First-principles data

initially clean cubic TaN(100) after adsorption of 2.6 O atoms per nm², 0.77 nm² cell by RPBE//r2SCAN+rVV10 (remark: a rebuilt layer, which a real surface needn't reach; r2SCAN+rVV10's magnetism here may be an artefact; the starting surface has a lower form) → surface work function 4.59 eV, Φ(modified) − Φ(unmodified) 1.65 eV
S-covered RuAl(110) at a coverage of 1.0 S atoms/nm², starting from the clean surface, 1.00 nm² cell by rev-vdW-DF2//r2SCAN+rVV10 (remark: r2SCAN+rVV10 missed its lab check on level shifts; r2SCAN+rVV10's magnetism here may be an artefact) → surface work function 5.04 eV, Φ(modified) − Φ(unmodified) 0.11 eV